{"compound": "gaseous GaH2(OtBu)", "system": "name: (tert-butoxo)dihydridogallium", "method": "ωB97X-D3(BJ)", "zero-point energy [eV]": 3.813}
{"compound": "w-GaN with Be at 6.25% of the metal sites and charge-balancing vacancies at 2.08% of the N sites", "system": "zero stress, one Ga₄₅Be₃N₄₇ SQS supercell, coherent switching path through the planar layered-hexagonal structure", "method": "DFT-r2SCAN", "remark": "not checked against measurements", "switching barrier [meV per formula unit]": 452.9, "energy of the reversed state relative to the start, with the dopants left in place [meV per formula unit]": 19.9, "spontaneous polarization (half the charge switched along c) [μC/cm²]": 132.5}
{"compound": "a free-standing (001) film of 6 cation layers cut from tetragonal (P42/nmc) ZrO2", "system": "indexed on a 3.6 × 3.6 × 5.2 Å cell, with 1 NH3 taken up on each face per 26 Å² cell", "method": "HSE06 on r2SCAN+rVV10 geometries", "remark": "not checked against measurements; the film left that phase as it relaxed, and what it became depends on the search; sensitive to the arrangement of H", "magnitude of the difference between its faces' vacuum levels [eV]": 0.04}
{"compound": "atomic O adsorbed on Cu(100), with half a layer of Cl in fourfold hollows (c(2×2))", "system": "coverage of 0.99 nm⁻²", "method": "r2SCAN+rVV10", "remark": "not checked against measurements", "adsorption energy (negative if bound) [eV]": -3.90, "adsorption energy (against half a free O2 molecule) [eV]": -1.07}
{"compound": "ZrO₂:Pb (Pca2₁, 6.25% cation-site substitution, 3.12% of O sites vacant for charge balance)", "system": "fully relaxed (zero stress), one Zr₃₀Pb₂O₆₂ SQS realization, single ferroelectric domain, Voigt axes 1 ∥ long lattice vector and 3 ∥ P counted from fluorite", "method": "r2SCAN+rVV10", "remark": "not checked against measurements", "elastic constant C44 [GPa]": 82, "elastic constant C55 [GPa]": 79, "elastic constant C66 [GPa]": 103}
{"compound": "NbAs", "space_group": "I41md", "system": "free-standing 1.77 nm thick (001) film, 12 atomic layers, unlike faces with the top one Nb-terminated, with 8.3 O atoms/nm² adsorbed in an ordered layer on the top face, 300 K, current along the more conductive in-plane <100> axis", "method": "PBEsol on rescaled r2SCAN geometries", "remark": "not checked against measurements", "ballistic conductance per width [G₀/nm]": 5.84, "ballistic conductance per cross-sectional area [×10¹⁵ S/m²]": 0.258, "ratio to the bulk's ballistic conductance per area": 4.75, "ratio to the bulk's conductivity (at the same constant relaxation time)": 4.27, "ratio to the clean film's ballistic conductance (along the same crystal direction)": 0.785}
{"compound": "amorphous In-Ga-Zn oxide (In:Ga:Zn = 1:3:6)", "system": "O atom (bonded to 2 Ga and 1 Zn at 1.82 to 1.95 Å), defect-free, quenched sample 4", "method": "r2SCAN with semicore states", "remark": "such values missed their lab check; a learned potential made the glass", "quadrupole coupling C_Q of ¹⁷O [MHz]": 5.67}
{"compound": "tetragonal P42/nmc HfO₂ with Sr substituting 3.12% of the cation sites and charge-compensating vacancies on 1.56% of the O sites", "system": "in-plane lattice fixed to the polar phase's (001) plane at -3% biaxial strain, most stable orientation of this phase, one Hf₃₁SrO₆₃ special quasirandom structure", "method": "r2SCAN+rVV10", "remark": "not checked against measurements; the tetragonal cell is distorted, and is tetragonal only on average", "mean optical permittivity": 4.70}
{"compound": "c-Si", "system": "hydrogen-platinum pair (Hᵢ–Pt_Si), charge -1, C1 but nearly Cs symmetry, local vibrational mode: the highest of 3, mainly a stretch of Pt-H", "method": "DFT-r2SCAN", "remark": "the ground state's spin is unsure", "harmonic wavenumber [cm-1]": 2011, "harmonic wavenumber (64-site cell, one k-point) [cm-1]": 2002, "harmonic wavenumber (D in place of the defect's H) [cm-1]": 1425}
{"compound": "the reaction TaF5* + H* → TaF4* + HF* on Si-terminated TaSi2(10-12)", "method": "r2SCAN+rVV10//rev-vdW-DF2", "remark": "the same calculation in rev-vdW-DF2 missed its lab check; the barrier may be too low, as DFT didn't follow the whole path", "activation barrier from the separately adsorbed reactants [eV]": 1.76}
{"compound": "amorphous indium-zinc oxide (1:3 In:Zn)", "system": "O atom (bonded to 1 In and 2 Zn; 2.54 Å from the defect) at interstitial H (charge -1; as H on metal; nearest metals Zn at 1.8 Å, Zn at 1.9 Å, In at 2.1 Å, Zn at 2.9 Å and Zn at 3.0 Å)", "method": "LAK on r2SCAN geometries", "remark": "such values missed their lab check; a learned potential made the glass; usually not the lowest form at this charge", "quadrupole coupling C_Q of ¹⁷O [MHz]": 5.02}
{"compound": "gas-phase reaction TaCl4(NH2) → TaCl3(NH2) + Cl", "method": "ωB97M(2)//PBE0-D3(BJ)", "bond dissociation enthalpy at 298 K [kJ/mol]": 384.4}